Simulation summary

amorphous phase of In-Ga-Zn-O with 1:3:6 cation stoichiometry, Zn atom (with a share of the trapped electrons; neighbours O at 1.97, 2.03 and 2.12 Å; nearest metal Zn at 2.53 Å; 1.76 Å from the defect) at an O vacancy holding one H (charge -1; as H on metal; the missing O was bonded to 1 In, 1 Ga and 2 Zn; nearest metals Zn at 1.6 Å, Zn at 1.8 Å, Ga at 2.2 Å, In at 2.3 Å and Zn at 2.6 Å)
functional: r2SCAN ΔSCF
remark: not checked against measurements; a learned potential made the glass; it may ionize in a larger cell; metals trap two of the electrons, and in HSE06 such forms are almost never as stable as charge +1; without the cell's charged background, about 0.2 eV higher per unit of positive charge
Zn 2p core-level binding energy shift relative to the Zn average in the defect-free film: -0.29 eV

amorphous phase of In-Ga-Zn-O with 1:2:1 cation stoichiometry, Zn atom (neighbours O at 1.98, 1.98, 2.00 and 2.01 Å; nearest metal Ga at 2.79 Å), pristine structure from quench run 6
functional: HSE06 ΔSCF on r2SCAN geometries
remark: not checked against measurements; a learned potential made the glass
Zn 2p core-level binding energy shift relative to the Zn average in the defect-free film: 0.02 eV